Calculated properties

compound, symmetry, system, theory, remark, result
CH3C(C)OH* dissociation to CH3C(C)O* + H* over the Ru/Si-terminated CsCl-type RuSi(110) slab, -, -, harmonic transition-state theory on r2SCAN+rVV10//rev-vdW-DF2, the same calculation in rev-vdW-DF2 missed its lab check on barriers, "log10 of the forward rate constant in s⁻¹ (200 °C) 7.9; log10 of the forward rate constant in s⁻¹ (300 °C) 8.9; log10 of the forward rate constant in s⁻¹ (400 °C) 9.6; log10 of the backward rate constant in s⁻¹ (300 °C, per site at unit coverages) 8.7"
bare TiN(100) surface, -, "reaction RuCp2 → C10H9Ru* + H* (by C-H scission, on the surface's metal atoms; RuCp2 = bis(cyclopentadienyl)ruthenium) at a full inhibitor layer of aniline (bound by aniline → C6H6N* + ½ H2; 4.5 per nm²), A = 1.78 nm² per cell", r2SCAN+rVV10, "not checked against measurements; from a constrained structure, not a true saddle", "transition-state energy (relative to the separated reactants) 3.29 eV; shift of the transition-state energy by the inhibitor (inhibited less uninhibited surface, each at its best site) 2.55 eV"
diffusion of the Si self-interstitial along the (011) twin boundary in MnP-type NiSi, -, -, r2SCAN, "not checked against measurements; the defect's lowest form includes an antisite, and might come apart", "migration barrier (along [100]) 0.91 eV; migration barrier (along [01-1]) 0.88 eV; migration barrier in the easiest direction minus the bulk's -0.27 eV; migration barrier in the easiest direction minus the bulk's, plus the segregation energy -0.79 eV"
second transition state in the aqueous cleavage of the Si-As bond of Si(OH)3-AsH2 (a cluster model of arsenic-doped silicon) by water, -, "3 further explicit waters, in pure water, associative path; at this point: Si-As breaks", ωB97M-V/SMD//B3LYP-D4, -, Si-As Wiberg bond order (bond to the leaving group) 0.21; intrinsic atomic orbital charge on the central Si 1.88 e; intrinsic atomic orbital charge on the leaving As -0.63 e
monoclinic ZrO2, P21/c, "N on O's site next to interstitial H, charge -1, spin 1/2, on the O site with 3 Zr at a mean 2.09 Å, about C1 symmetry, nucleus: Zr with 7 O at 2.05 to 2.30 Å, 5.77 Å from the atom with the most spin", DD-PBE0 on HSE06 geometries, "hardly checked against measurements for such a metal; this charge is never the stable one; much of the isotropic part may be the PAW potential's error; the isotropic part is numerically unsure by about 3 MHz; the orbital term is left out, and may be large; the isotropic part lacks core polarization", isotropic ⁹¹Zr hyperfine coupling a -6.48 MHz
amorphous-phase Al2SiO5, -, "one H2 molecule, at the transition state in one cell's bottleneck window, ringed by 3 aluminum, 3 silicon and 6 oxygen atoms, centered 1.82 Å from the nearest atom of the unperturbed matrix, closest approach 2.24 Å between hydrogen and oxygen", r2SCAN+rVV10, a learned potential made the glass; bonds of the glass change, harmonic wavenumber of the guest with the glass held still (highest mode) 4460 cm-1; harmonic wavenumber of the guest with the glass held still (2nd highest mode) 950 cm-1; harmonic wavenumber of the guest with the glass held still (3rd highest mode) 640 cm-1; harmonic wavenumber of the guest with the glass held still (4th highest mode) 580 cm-1; harmonic wavenumber of the guest with the glass held still (5th highest mode) 370 cm-1
polar orthorhombic (Pca21) Hf0.5Zr0.5O2 with Ti on 6.25% of the cation sites, -, "(111) film at 0% biaxial strain, one quasi-random Hf15Zr15Ti2O64 cell, single domain, axis 1 the long one and 3 along the polarization as counted from fluorite", r2SCAN+rVV10, not checked against measurements, piezoelectric constant e33 -1.82 C/m²; piezoelectric constant e31 -2.44 C/m²; piezoelectric constant e32 -2.07 C/m²; piezoelectric constant e15 -0.43 C/m²; piezoelectric constant e24 0.68 C/m²
"near-interfacial V_O defect containing 2 added H atoms, a-HfO2 on a-In2O3", -, "in the amorphous HfO2, 0.0 Å away from interface 1", r2SCAN, one site in one model; shallow levels aren't counted; the passivant doesn't stay bonded at the defect; a nearby site is lower; a lower state of another sort isn't counted; its depth differs with its charge, stable charge across the gap of amorphous In2O3 4 e
amorphous InGaZnO4 with a low mass density of 5.24 g cm⁻³, -, "O atom (of a hydroxyl; neighbours In at 2.11 Å (which has 5 O), Zn at 2.17 Å (4 O), Zn at 2.19 Å (4 O); H at 0.973 Å; 0.97 Å from the defect) at interstitial H (charge +1; as a hydroxyl; nearest metals In at 2.6 Å, Zn at 2.7 Å, Zn at 2.7 Å, Zn at 2.7 Å and Ga at 3.3 Å)", LAK on r2SCAN geometries, such values missed their lab check; a learned potential made the glass, quadrupole coupling C_Q of ¹⁷O -5.98 MHz; field-gradient asymmetry η 0.56
indium ad-atom on a single freestanding sheet of 2H-phase WSe2, -, -, HSE06, "the spin is unsure; such sites, shapes and spins missed their lab check", net spin moment (charge -1) 0.0 μB
amorphous In-Ga-Zn oxide (In:Ga:Zn = 3:2:1), -, "O atom (bonded to 2 In and 1 Ga at 1.78 to 2.30 Å), defect-free, quenched sample 2", r2SCAN with semicore states, such values missed their lab check; a learned potential made the glass, quadrupole coupling C_Q of ¹⁷O 4.82 MHz
bare W(110) slab, -, "reaction HfCp(NMe2)3 → Hf(C5H5)(NMe2)2* + NMe2* (HfCp(NMe2)3 = (cyclopentadienyl)tris(dimethylamido)hafnium) at a full inhibitor layer of diethyl sulfide (bound by Et2S → C2H5S* + C2H5*; 2.7 per nm²), A = 1.48 nm² per cell", optB88-vdW//r2SCAN+rVV10, "not checked against measurements; a product has no bond to the surface, and might desorb; the inhibitors move aside, over an unknown barrier", reaction energy (from the separated reactants to the adsorbed products) 1.13 eV